With ωB97M-V/SMD//B3LYP-D4, we obtain for the second transition state in the aqueous cleavage of the Si-Si bond of SiH2(OH)-Si(SiH3)2GeH3 (a cluster model of SiGe) by water (3 further explicit waters, in pure water, direct path with no adduct; at this point: H transfer) an intrinsic atomic orbital charge on the central Si of 1.38 e and an intrinsic atomic orbital charge on the leaving Si of -0.38 e.

Calculations on the initial uptake of HfCl4 after the inhibitor acetylacetone (enol) (100 Pa; a layer with a one-molecule gap in each cell wherever it stays) on bare Cu(111) vs. a-TiO2 (4.1 OH/nm²) (precursor pressure of 10 Pa) with transition-state theory on optB88-vdW//r²SCAN+rVV10 (no better than guessing on published processes) (remark: r2SCAN+rVV10 missed its lab check on sticking probabilities; first steps on ideal surfaces, not a film's selectivity; one patch of a glass that a learned potential made; the limits are for a further step that takes 1 s or no time; this approach missed its lab check on selectivity; uptake on Cu(111) may be too high) yield a lower limit of log10 of the uptake rate on Cu(111) over that on TiO2 (150 °C) of -8.1 and a upper limit of log10 of the uptake rate on Cu(111) over that on TiO2 (150 °C) of 0.0.

With r²SCAN-D4/SMD//B3LYP-D4, we obtain for acid attack by aqueous H3O⁺ on the silicon nitride model cluster Si(NH2)2(OH)-NHSiH3 with hydrolysis of its Si–N bond (no further explicit waters, etchant at 1 mol/L, an alternative to the lowest path found, associative path) (remark: this method missed its lab check; with so few waters the separated reactants lie too high, so the etchant seems too reactive; ωB97M-V's Si-N barriers are far below those from measured etch rates) a Gibbs energy barrier at 25 °C (largest rise from the reactants or any minimum reached first) of 123.8 kJ/mol.

With r²SCAN on r²SCAN+rVV10 geometries, we obtain for a Xe atom (no bond to the surface) of reacted XeF2 (split into Xe (with no bond to the surface) and 2 × F (on Ti)) on TiN(111) with a mixed O/OH termination (O:OH = 2:1) filling all sites of the next N layer (at a coverage of 1.08/nm²) (remark: an idealized termination; other products may be lower) a Bader charge of Xe (ground state) of 0.03 e.

With r²SCAN ΔSCF on HSE06 geometries, we obtain for an O atom (bonded to 2 Si at 1.62 Å with an angle of 148°; 5.5 Å into the amorphous SiO2 from the interface) in a stack of SiO2 on Si(001) under 1.5% biaxial tension (remark: atoms' shifts narrowly missed their lab check; one small model of the interface) a core-level O 1s binding-energy shift (relative to the mean line inside the amorphous SiO2) of 0.06 eV.

Calculations on the V_Zn–H_i complex in zinc oxide (ZnO) (charge -1, Cs symmetry, local vibrational mode: the highest of 5 found about its light atoms, mainly a stretch of O-H) with DFT (r2SCAN) (remark: further local modes may be missing) yield an isotope shift of the harmonic wavenumber (D in place of the defect's H) of -946.3 cm-1, a harmonic H/D wavenumber ratio (D in place of the defect's H) of 1.373 and an isotope shift of the harmonic wavenumber (¹⁸O in place of ¹⁶O at an O 0.98 Å from the defect's H) of -11.5 cm-1.

Calculations on the F_i defect in titanium monosilicide (TiSi) (space group Pnma) (most stable position, F coordination: 4 Ti + 4 Si) with DFT (r2SCAN) yield a shortest F-Ti distance of 2.10 Å, a shortest F-Si distance of 2.51 Å and a distance of F from the nearest ideal Ti site of 2.03 Å.

Calculations on the solute Sn on the (111) surface of Cu (space group Fm-3m) (unreconstructed, with the A step (close-packed, with a square microfacet), on the vicinal (557) surface with terraces 12.4 Å wide, one Sn per 7.6 Å of step) with DFT (PBEsol) (remark: not checked against measurements; sensitive to the k-mesh) yield a binding energy to the step (from its best terrace site to its best step site, positive if it gathers at steps) of 0.19 eV, a change in the step energy per length (on moving the Sn from the terrace to the step) of -25 meV/Å, a log10 of the ratio of its best step site's occupancy to its best terrace site's (dilute Boltzmann estimate at 25 °C) of 3.2, a log10 of the ratio of its best step site's occupancy to its best terrace site's (dilute Boltzmann estimate at 200 °C) of 2.0 and a log10 of the ratio of its best step site's occupancy to its best terrace site's (dilute Boltzmann estimate at 400 °C) of 1.4.